{"formula": "tetragonal AlZnPd2", "sg": "P4/mmm", "xc": "PET-OMat-S (machine-learned potential)", "B0 [GPa]": 140}
{"formula": "tetragonal Ru2LaSb2", "sg": "I4/mmm", "xc": "HSE06 hybrid DFT", "B0 [GPa]": 125}
{"formula": "monoclinic PtV2HfS8", "sg": "C2/m", "xc": "DFT (PBEsol)", "B0 [GPa]": 47}
{"formula": "trigonal TiAs2O6Cl2", "sg": "P-3", "xc": "r2SCAN+D3(BJ)", "B0 [GPa]": 13}
{"formula": "orthorhombic RbK3Cl4F4", "sg": "Amm2", "xc": "PET-MAD-S 1.6 (machine-learned potential)", "B0 [GPa]": 24}
{"formula": "Ca2PdZn2", "sg": "Immm", "xc": "HSE06 hybrid DFT", "B0 [GPa]": 46}
{"formula": "Sn4Ge2SeTe5", "sg": "P3m1", "xc": "DFT (PBEsol)", "B0 [GPa]": 43}
{"formula": "tetragonal CoTiSi", "sg": "P4/nmm", "xc": "HSE06 hybrid DFT", "B0 [GPa]": 192}
{"formula": "tetragonal Pd2SrGeP", "sg": "I4mm", "xc": "DFT (PBEsol)", "B0 [GPa]": 103}
{"formula": "monoclinic K4H4TeSSe2", "sg": "Cm", "xc": "DFT (PBEsol)", "B0 [GPa]": 13}
{"formula": "rhombohedral ZrOHI", "sg": "R-3m", "xc": "rVV10", "B0 [GPa]": 53}
{"formula": "ZnNbF6", "sg": "P312", "xc": "SevenNet-l3i5 (machine-learned potential)", "B0 [GPa]": 37}